First-principles data

r2SCAN+rVV10 run on TlOBr (space group Pmmn) finished: density = 7.27 g/cm³, energy above competing phases = -5 meV/atom, cohesive energy = 2.96 eV/atom
DFT-r2SCAN run on CoSbS (space group P213) finished: energy of formation = -0.35 eV/atom